Calculated properties

reaction Ru(acac)3* → Ru(CH3C(O)CC(CH3)O)(acac)2* + H* on Al-terminated RuAl(100) precovered with 2.5 CH3 per nm², 1.61 nm² cell, acac: acetylacetonate; harmonic transition-state theory on rev-vdW-DF2 (remark: this method missed its lab check on clean surfaces' barriers; may be too fast, as any rise to the separated fragments isn't counted); log10 of the forward rate constant in s⁻¹ (200 °C) -8.6; log10 of the forward rate constant in s⁻¹ (300 °C) -4.9; log10 of the forward rate constant in s⁻¹ (400 °C) -2.3
gaseous Cu(nacnac)(CNMe), name: (N,N'-dimethyl-2,4-pentanediiminato)(methyl isocyanide)copper; PBE0-D3(BJ)//ωB97X-D3(BJ) (remark: not checked against measurements); vertical ionization energy 6.10 eV; adiabatic ionization energy 6.02 eV
amorphous InGaZnO<sub>4</sub> cooled from the melt at 3 K/ps, Zn atom (bonded to 4 O; 3.24 Å from the defect) at an O vacancy holding one H (charge -1; as H on metal; the missing O was bonded to 1 In, 1 Ga and 2 Zn; nearest metals Zn at 1.3 Å, Ga at 1.9 Å, Zn at 1.9 Å, In at 2.6 Å and Ga at 3.2 Å); LAK on r2SCAN geometries (remark: such values missed their lab check; a learned potential made the glass; it may ionize in a larger cell; metals trap two of the electrons, and in HSE06 such forms are almost never as stable as charge +1); quadrupole coupling C_Q of ⁶⁷Zn -26.9 MHz
MgAl<sub>2</sub>O<sub>4</sub> spinel [Fd-3m, no. 227], manganese interstitial defect (Mn<sub>i</sub>), chemical potentials referenced to the elemental phases; r2SCAN with HSE06 band edges (remark: a lower state may be missing; not checked against measurements); formation energy with Fermi level in mid gap 3.52 eV; most stable charge with Fermi level in mid gap 2 e
gas-phase dissociative ionization e⁻ + Pt(OH)(acac) → Pt(acac)⁺ + OH + 2 e⁻, acac: acetylacetonato; B2GP-PLYP-D3(BJ)//ωB97X-D3(BJ) (remark: not checked against measurements); thermochemical threshold energy at 0 K 10.59 eV
cubic AlAs, hydrogen-beryllium pair (H<sub>i</sub>–Be<sub>Al</sub>), charge 0, C3v symmetry, local vibrational mode: the 3rd highest of 5, a bend or wag of H across its bonds to As and Be, 2-fold degenerate; PBEsol at r2SCAN's lattice (remark: may lie within the host's longitudinal optical band); harmonic wavenumber (64-site cell, one k-point) 420 cm-1
atomic Cl adsorbed on Ru/Si-terminated CsCl-type RuSi(110) precovered with 16.5 Ru per nm², supercell area of 0.97 nm²; rev-vdW-DF2 (remark: the surface itself rearranges; the program warned about an electronic state); net Bader charge on the adsorbate -0.38 e; work function change on adsorption -0.09 eV; highest harmonic wavenumber of the adsorbate 292 cm-1
α-Al<sub>2</sub>O<sub>3</sub> [R-3c, no. 167], tungsten interstitial defect (W<sub>i</sub>), spin state with total moment 1 μB for defect charge +5 and 0 μB for defect charge +4; DD-r2SCAN (remark: one charge is never the lowest (negative U); the same atoms are lower as another defect; it has rearranged away from the named sites; a lower electronic state was found; an unsure charge correction; one vibration describes it poorly; such values missed their lab check); Huang Rhys factor (charge +5, from the geometry of charge +4) 43; effective phonon energy (charge +5, along the +5/+4 configuration coordinate) 43 meV; Huang Rhys factor (charge +4, from the geometry of charge +5) 31; effective phonon energy (charge +4, along the +5/+4 configuration coordinate) 47 meV; emission width at 0 K (electron capture at charge +5) 0.53 eV; emission width at 0 K (hole capture at charge +4) 0.61 eV
an N dangling bond (backed by two Ga and one Al) with added F near the interface of Si3N4 on the polar faces of Al0.25Ga0.75N, 1.1 Å into the Al0.25Ga0.75N from interface 2, the N face, (000-1), of Al0.25Ga0.75N against Si3N4; DFT-HSE06 (remark: one site in one model; shallow levels aren't counted; a lower structure may be missing; the passivant doesn't stay bonded at the defect; the defect moves or rebonds away from this site; the carrier is trapped on other atoms nearby); stable charge with the Fermi level at the VBM of Al0.25Ga0.75N 4 e; stable charge with the Fermi level at the CBM of Al0.25Ga0.75N -2 e
WF(OH)<sub>4</sub>(H<sub>2</sub>O)⁻ (aq), octahedrally coordinated, triplet spin state; B3LYP-D4/C-PCM with no outer waters; bond length from W to F 2.068 Å; shortest bond length from W to hydroxide 1.953 Å; longest bond length from W to hydroxide 2.070 Å; bond length from W to water 2.318 Å
amorphous phase of In-Ga-Zn-O with 2:1:1 cation stoichiometry, O atom (bonded to 4 In; 2.86 Å from the defect) at an O vacancy holding two H (charge 0; as two H on metals; the missing O was bonded to 1 In, 2 Ga and 1 Zn; nearest metals Ga at 1.7 Å, Zn at 1.8 Å, In at 2.2 Å, Ga at 3.1 Å and In at 3.7 Å); DFT-r2SCAN (remark: such values missed their lab check; a learned potential made the glass); quadrupole coupling C_Q of ¹⁷O -3.28 MHz; field-gradient asymmetry η 0.36
CdSe [F-43m, no. 216], under uniaxial tension along [111], all other stress components relaxed; DFT-r2SCAN; distance between the Cd-Se neighbours that the load stretches most (at 20% tensile strain) 3.219 Å
one strontium atom on an unsupported 1T-phase TiS<sub>2</sub> monolayer with one sulfur vacancy on the upper side, adsorption geometry, approach from the underside; r2SCAN+rVV10 (remark: the spin state depends on the k-mesh); Hirshfeld moment of Sr 0.00 μB; net spin moment 3.1 μB
layered hexagonal (held flat) ZnO with Ca on 8.33% of the cation sites, clamped to the wurtzite phase's (0001) plane at -2% biaxial strain, one quasi-random Zn44Ca4O48 cell; HSE06 on r2SCAN+rVV10 geometries (remark: not checked against measurements); energy relative to the wurtzite film 329.6 meV per formula unit
hydroxyl-covered wurtzite-type ZnO(0001) bearing 5.6 bridge-bonded OH groups per square nanometer, surface O atom (bonded to H and 2 Zn; 0.1 Å above the adsorbate-free surface's top heavy atom; one of 2 alike) beside the adsorbed product of the step O-H* + Sn(tBu)(NMe2)3 → O-Sn(tBu)(NMe2)2* + HNMe2, θ = 0.92 nm⁻²; PBEsol ΔSCF on r2SCAN+rVV10 geometries (remark: its lab check passed, but had no case like this; the slab has an unscreened polarization field; the slab's own field lowers the top's lines by roughly 0.2 eV against the substrate's; the product may have lower forms); core-level O 1s binding energy (from the vacuum level of the adsorbate-free surface, calibrated to one measured line) 534.15 eV; core-level O 1s binding-energy shift (relative to the substrate's own line) 0.62 eV
β-Ga<sub>2</sub>O<sub>3</sub> [C2/m, no. 12], substitutional selenium on the oxygen site (Se<sub>O</sub>), oxygen site having 3 gallium neighbours, mean distance 1.91 Å, excess of spin-up over spin-down worth 0 μB at charge +2 and 1 μB at charge +1; HISS (remark: a lower electronic state was found; one charge is never the lowest (negative U); one vibration describes it poorly; from an extrapolated curve; such barriers missed their lab check, and real ones can be far lower); classical capture barrier from the configuration-coordinate curves (electron capture at charge +2) 0.02 eV
a-In-Zn-O (cation ratio In:Zn = 2:1), In atom (bonded to 6 O; 2.49 Å from the defect) at an O vacancy holding one H (charge -1; as H on metal; the missing O was bonded to 3 In and 1 Zn; nearest metals In at 1.9 Å, In at 2.1 Å, In at 2.6 Å, Zn at 2.7 Å and In at 2.9 Å); LAK on r2SCAN geometries (remark: such values missed their lab check, which had only other elements; a learned potential made the glass; it may ionize in a larger cell; metals trap two of the electrons, and in HSE06 such forms are almost never as stable as charge +1); quadrupole coupling C_Q of ¹¹⁵In -199 MHz
P21/c Hf<sub>0.5</sub>Zr<sub>0.5</sub>O<sub>2</sub> co-doped with 6.25% La and 6.25% Gd on the cation sublattice, charge-compensated by vacancies on 3.12% of O sites, fully relaxed, single Hf<sub>14</sub>Zr<sub>14</sub>La<sub>2</sub>Gd<sub>2</sub>O<sub>62</sub> SQS; r2SCAN+rVV10 (remark: not checked against measurements); shortest edge of the pseudocubic cell 5.153 Å; middle edge of the pseudocubic cell 5.251 Å; longest edge of the pseudocubic cell 5.307 Å
amorphous phase of In-Ga-Zn-O with 4:2:3 cation stoichiometry, O atom (bonded to 1 Ga and 3 Zn; 3.30 Å from the defect) at an O vacancy holding one H (charge -1; as H on metal; the missing O was bonded to 1 In, 1 Ga and 2 Zn; nearest metals Ga at 1.7 Å, Zn at 1.9 Å, Zn at 1.9 Å, In at 2.6 Å and Ga at 3.2 Å); DFT-r2SCAN (remark: not checked against measurements; a learned potential made the glass; metals trap two of the electrons, and in HSE06 such forms are almost never as stable as charge +1; without the cell's charged background, about 0.2 eV higher per unit of positive charge; with the core hole its sign may differ); initial-state O 1s binding-energy shift (relative to its element's mean in the defect-free film) 0.26 eV; initial-state O 1s binding-energy shift (relative to the same atom without the defect) -0.22 eV
amorphous Ga-Zn oxide (Ga:Zn = 1:2), Ga atom (neighbours O at 1.84, 1.88 and 1.91 Å; H at 1.54 Å; nearest metal Zn at 2.79 Å; 1.54 Å from the defect) at an O vacancy holding one H (charge -1; as H on metal; the missing O was bonded to 3 Ga; nearest metals Ga at 1.5 Å, Ga at 1.9 Å, Ga at 2.0 Å, Zn at 2.5 Å and Zn at 3.4 Å); LAK on r2SCAN geometries (remark: such values missed their lab check; a learned potential made the glass; it may ionize in a larger cell; metals trap two of the electrons, and in HSE06 such forms are almost never as stable as charge +1); quadrupole coupling C_Q of ⁷¹Ga -28.1 MHz; field-gradient asymmetry η 0.19
initially bare α-quartz SiO2(0001), closed by siloxane bridges, after adsorbing 3.5 HCl per nm², 1.44 nm² cell; rev-vdW-DF2//r2SCAN+rVV10 (remark: a rebuilt layer, which a real surface needn't reach); shift of the vacuum level from the unmodified surface (against the potential deep in the slab) -0.60 eV
[Au(C<sub>3</sub>H<sub>2</sub>O<sub>4</sub>)(OH)]²⁻ in aqueous solution, linear, singlet, ligand bound by 1 carboxyl O; ligand, in any protonation state: malonate; ωB97M-V/SMD//B3LYP-D4 with no outer waters; HOMO energy -9.118 eV; LUMO energy (may be a diffuse state) 1.036 eV; continuum solvation energy -795.5 kJ/mol; dipole moment (about the center of mass) 18.01 D
antipolar orthorhombic (Pbca) HfO2 with Al on 6.25% of the cation sites and Nb on 6.25% of the cation sites, clamped to the polar phase's (001) plane at +2% biaxial strain, in its own lowest orientation, one quasi-random Hf28Al2Nb2O64 cell; DFT-PBEsol (remark: not checked against measurements); energy relative to the monoclinic film 94.6 meV per formula unit
CoSi2 [Fm-3m], He trapped at a vacancy of Co, He next to 8 Si and 5 Co; RPBE on rescaled r2SCAN geometries (remark: not checked against measurements; a site further from the vacancy may bind it more); binding energy of interstitial He to the vacancy (positive if they attract, without zero-point energy) -0.05 eV; binding energy of interstitial He to the vacancy (positive if they attract, with zero-point energy from r2SCAN) -0.05 eV